K3Cd2PdF9 (P-3m1) by r²SCAN => mean Bader basin volume (K) 21.0 Å³, mean Bader basin volume (Cd) 13.6 Å³, mean Bader basin volume (Pd) 14.3 Å³, mean Bader basin volume (F) 15.9 Å³
La2ZnSi3 (Fmmm) by r²SCAN => mean interband ε2 from 800 to 2500 nm 37